Calculated properties

crystal & symmetry & system & method & remark & result \\
\hline
the gas-phase dissociative ionization e⁻ + ZnHCl → ZnH + Cl⁺ + 2 e⁻ & - & - & B2GP-PLYP-D3(BJ)//ωB97X-D3(BJ) & not checked against measurements & reaction threshold energy from thermochemistry at 0 K 17.46 eV \\
antipolar orthorhombic Pbca ZrO$_2$ with a cerium cation fraction of 25% & - & no applied stress, one SQS realization with cell contents Zr$_{24}$Ce$_8$O$_{64}$ & HSE06 on r2SCAN+rVV10 geometries & not checked against measurements; the polar phase is strongly distorted & energy relative to the polar o-phase (Pca2_1) 9.7 meV per formula unit \\
RuAl(110) (clean surface) & - & C atom (in C5CrO5; bonded to O and Cr, and to 2 Ru of the surface) of reacted Cr(CO)6 (split into C5CrO5 (on Al and Ru) and CO (on Al and Ru)), at a coverage of 1.00/nm² & RPBE ΔSCF on r2SCAN+rVV10 geometries & not checked against measurements; other products may be lower & C 1s CLS with the bare substrate's work function added, vs. gaseous Cr(CO)$_6$ (C site bonded to O and Cr) -3.44 eV \\
YCoC$_2$ & Amm2 & r2SCAN-optimized geometry with lattice parameters a < b < c & DFT-r2SCAN & - & specific Sharvin conductance, (111) plane 0.282 ×10¹⁵ S/m² \\
AlN(10-10), with one NH2 on each top Al and one H on each top N & - & Cl atom (in Cl3Hf; bonded to Hf; accepting an H bond from N; one of 3 alike) of the adsorbed product of the step N-H* + HfCl4 → N-HfCl3* + HCl, coverage 1.08 per nm² & PBEsol ΔSCF on r2SCAN+rVV10 geometries & not checked against measurements; the product may have lower forms & Cl 2p3/2 XPS chemical shift referenced to the Cl atom bonded to Hf in the free HfCl$_4$ molecule -3.39 eV \\
the reaction Ru(C2H5)* + O* → Ru(C2H4)* + OH* on Ru(10-15) & - & - & harmonic transition-state theory on optB88-vdW//rev-vdW-DF2 & the same calculation in rev-vdW-DF2 missed its lab check on barriers & common logarithm of the rate constant of the forward reaction in s⁻¹ per site, at 200 °C and unit coverages 1.0; common logarithm of the rate constant of the forward reaction in s⁻¹ per site, at 300 °C and unit coverages 3.1; common logarithm of the rate constant of the forward reaction in s⁻¹ per site, at 400 °C and unit coverages 4.7; log10 of the site-normalized backward rate constant in s⁻¹ at unit coverages, 300 °C 2.7 \\
clean Cu(111) & - & band of the bend of NH bonded to C and two Cu (the highest in wavenumber of 4 such; one mode per cell) at the reacting site after the step aniline → NHPh* + H* (aniline dissociates at a bond to H), 0.9 nm² per periodic cell & DFT-PBEsol & not checked against measurements; the product may have lower forms & IR intensity per cell from the dynamic dipole normal to the surface 5.7 km/mol \\
Pd & Fm-3m & Cl–vacancy complex, equilibrated vacancies, P_HCl = P_H$_2$ = 1 bar, provided no compound phase forms & PBEsol on rescaled r2SCAN geometries & not checked against measurements; run without spin, though r2SCAN would give the crystal moments & log10 of the chlorine solubility (atoms per host atom) at 100 °C -34.2; log10 of the chlorine solubility (atoms per host atom) at 400 °C -20.4; log10 of the chlorine solubility (atoms per host atom) at 800 °C -13.9 \\
Cl-covered Co(0001) (1.2 Cl atoms per nm² on the terrace) & - & etch step *Co + *Cl → CoCl(g) (the Co is an adatom, and takes Cl from the terrace), 0.84 nm² slab cell & r2SCAN+rVV10 & - & zero-point vibrational energy correction to the activation barrier -0.02 eV \\
Ge(100)-(2×1), with one H on each dimer atom & - & etch step (*Ge)2(*GeH)GeH + NH3(g) → (*Ge)2GeH(NH2) + *GeH2 (NH3 breaking the Ge-Ge dimer bond), 1.28 nm² cell & RPBE//r2SCAN+rVV10 & r2SCAN+rVV10 missed its lab check on barriers & reaction barrier measured from the adsorbed initial state 1.03 eV; TS energy relative to isolated reactants 1.11 eV; reverse activation energy 0.32 eV; overall activation energy (maximum energy increase from any state to any subsequent state) 1.11 eV \\
reactant complex of the gas-phase ligand exchange MoO2I2 + SiH3N(CH3)2 → MoO2(N(CH3)2)I + SiH3I & - & singlet spin state & ωB97M-V//ωB97X-D3(BJ) & not checked against measurements & enthalpy minus the summed enthalpies of the isolated reactants, all at 298 K -50.0 kJ mol⁻¹ \\
gaseous AlF(NH2)2 & - & name: diamidofluoroaluminium & ωB97M-V//ωB97X-D3(BJ) & the ion is at best metastable & Al 3p contribution to the orbital occupied by the extra electron at the optimized anion geometry 27 %; Al 3s contribution to the orbital occupied by the extra electron at the optimized anion geometry 27 %; N 2p contribution to the orbital occupied by the extra electron at the optimized anion geometry 11 %; excess-electron MO fraction outside the free atoms' occupied AO shells (optimized anion) 26 %; root-mean-square (RMS) radius of the orbital occupied by the extra electron in the geometry-optimized anion 2.7 Å \\
vapor-phase ligand metathesis of SiH$_2$Cl$_2$ with SiH$_2$I$_2$ giving SiHCl$_2$I and SiH$_3$I & - & - & CCSD(T)//ωB97X-D3(BJ) & not checked against measurements; its basis overbinds saddles with such heavy atoms, so the barrier is probably too low & enthalpic barrier at 298 K from infinitely separated reactants along the singlet reaction path 180.0 kJ mol⁻¹ \\
Cl interstitial in 10:1:1 (In:Ga:Zn) amorphous In-Ga-Zn oxide & - & at a site where it relaxes in charge state -1 to a chloride ion with Cl–In bond lengths of 2.68, 2.75 and 2.82 Å, Fermi level at the CBM, relative to ½Cl$_2$ & DFT-r2SCAN & a learned potential made the glass; not checked against measurements; one site in one model & energy of formation for charge state -1 -0.30 eV \\
H_i defect in amorphous Ga-Zn oxide, cation ratio Ga:Zn = 1:5 & - & - & DFT-HSE06 & a learned potential made the glass; probably too shallow; leaves out levels buried in the valence band & SD over sites of the filled KS level of H, q = -1 0.22 eV \\
gas-phase dissociative ionization e⁻ + AlH2(NMe2) → AlH2⁺ + NMe2 + 2 e⁻ & - & - & r2SCAN-D4//ωB97X-D3(BJ) & not checked against measurements & reaction threshold energy from thermochemistry at 0 K 11.05 eV \\